First-principles data

compound & symmetry & system & functional & remark & specific surface energy [J/m2] \\
\hline
(100) orthorhombic perovskite NaOsO$_{3}$ surface & - & 10.7 Å film & DFT (PBEsol) & - & 1.18 \\
(010) Pt$_{5}$Ni surface & Cmmm & 11.6 Å film & DFT (PBEsol) & - & 2.12 \\
Nb4Ni & Fmmm & (010) surface, 8.6 Å film & DFT (r2SCAN) & - & 2.23 \\
(100) Ti$_{3}$Ga surface & Pmmn & 6.9 Å film & DFT (PBEsol) & - & 2.08 \\
(100) MgLaNO surface & Pca2$_{1}$ & 11.4 Å film & AM05 & doubtful: it includes the strain energy of another functional's geometry & 0.84 \\
(10-10) 211 MAX phase Ta$_{2}$AlC surface & - & 5.3 Å film & DFT (PBEsol) & - & 2.99 \\
(001) NbIrB$_{3}$ surface & Cmcm & 7.9 Å film & PET-MAD-S 1.6 (machine-learned potential) & - & 2.48 \\
(110) Rb$_{2}$Cd$_{2}$SSe$_{2}$ surface & C2/m & 8.1 Å film & DFT (PBEsol) & - & 0.30 \\
(001) KHgS surface & C2/m & 7.1 Å film & PET-OMAD-S (machine-learned potential) & - & 0.16 \\
(001) NbW$_{6}$Mo$_{5}$ surface & Immm & 20.1 Å film & PET-OMAD-S (machine-learned potential) & - & 3.27 \\
(100) Y$_{2}$ZnSn surface & P2$_{1}$/m & 11.2 Å film & SOGGA & doubtful: it includes the strain energy of another functional's geometry & 1.30 \\
(001) SrPtIn surface & P2$_{1}$3 & 14.0 Å film & HISS & doubtful: it includes the strain energy of another functional's geometry & 0.79 \\
(11-20) TaFeB$_{4}$ surface & P6/mmm & 4.6 Å film & hybrid DFT (HSE06) & doubtful: it includes the strain energy of another functional's geometry & 2.36 \\
(010) Pb$_{2}$CdSeTe$_{2}$ surface & Imm2 & 9.3 Å film & DFT (LDA) & doubtful: it includes the strain energy of another functional's geometry & 0.30 \\
(010) ordered Mg$_{0.5}$Cd$_{0.5}$Te surface & C2/m & 4.2 Å film & PET-MAD-S 1.6 (machine-learned potential) & - & 0.28 \\
Y3PtIn3Sn2 & P-62m & (10-10) surface, 19.5 Å film & HSE12s & doubtful: it includes the strain energy of another functional's geometry & 0.68 \\